Simulation summary

Crystal & Symmetry & Case & Theory & Remark & Engineering shear strain γ_m corresponding to the stress maximum [%] \\
\hline
Ru & Fm-3m & in shear on (110) along [1-10], other stresses relaxed & RPBE & not checked against measurements; in r2SCAN an instability sets in before the peak & 26.3 \\
NbAl3 (niobium trialuminide) & I4/mmm & D022 structure, in shear on (010) along [100], other stresses relaxed & PBEsol & not checked against measurements & 26 \\